crystal & space group & method & pressure coefficient of the band gap dE_g/dP [meV/GPa] & computed band gap volume deformation potential [eV] & computed direct-gap volume deformation potential a_V [eV] & bulk modulus of elasticity [GPa] \\
\hline
HgCu2I4 & P-42m & r2SCAN+rVV10 & 42.3 & -1.11 & -0.69 & 26.3 \\